Q: What does LAK on r²SCAN geometries give for an In atom (bonded to 5 O; 3.92 Å from the defect) at an O vacancy holding one H (charge +1; as H on metal; the missing O was bonded to 2 In and 1 Zn; nearest metals Zn at 1.8 Å, In at 2.1 Å, In at 2.1 Å, Ga at 3.3 Å and Zn at 3.5 Å) in amorphous InGaZnO4 generated with a cooling rate of 3 K/ps (remark: such values missed their lab check, which had only other elements; a learned potential made the glass)?
A: The C_Q(¹¹⁵In) is 101 MHz.

Task: estimate the r²SCAN result for an In atom (with a share of the trapped electrons; neighbours O at 2.16, 2.22, 2.26, 2.26 and 2.34 Å; nearest metal Zn at 3.12 Å; 5.85 Å from the defect) at interstitial H (charge -1; as a hydroxyl; nearest metals In at 2.6 Å, In at 2.7 Å, In at 2.8 Å, In at 2.9 Å and In at 2.9 Å) in amorphous indium zinc oxide with an atomic In:Zn ratio of 5:1 (remark: such values missed their lab check, which had only other elements; a learned potential made the glass; it may ionize in a larger cell; metals trap two of the electrons, and in HSE06 such forms are almost never as stable as charge +1; includes a lasting rearrangement of the glass).
Answer: C_Q(¹¹⁵In) -109 MHz and quadrupolar asymmetry 0.56